Computed values

Compound, Symmetry, Case, Theory, Result, experimental value
rhombohedral mercury selenide Hg2Se, R-3m, -, r2SCAN+rVV10, density 9.63 g/cm³; energy above competing phases 86 meV/atom; cohesive energy 1.46 eV/atom; states at Fermi level 0.11 per eV per atom, -
SrB2O3(OH)2, P2/c, -, r2SCAN+rVV10, formation energy -2.42 eV per atom, -
monoclinic gadolinium iridium oxide Gd2IrO5, P2_1, -, r2SCAN meta-GGA, density 9.63 g/cm³; energy above competing phases 89 meV/atom; cohesive energy 6.29 eV/atom, -
monoclinic gallium(II) selenide (GaSe), C2/m, (001) face, r2SCAN+rVV10, surface energy 0.15 J/m², -
cotunnite hafnium dioxide, -, -, r2SCAN meta-GGA, bulk modulus 251 GPa, bulk modulus 340 GPa (PbCl2 type)
Fe4OTe5, Pmc21, -, r2SCAN meta-GGA, density 4.95 g/cm³; energy above competing phases 189 meV/atom; cohesive energy 3.47 eV/atom, -
trigonal zinc aluminum arsenide Zn3AlAs3, P3m1, -, r2SCAN+rVV10, formation energy -0.28 eV per atom, -
tetragonal intermetallic TiTa2Co9, P4/mmm, (100) face, r2SCAN meta-GGA, surface energy 2.65 J/m², -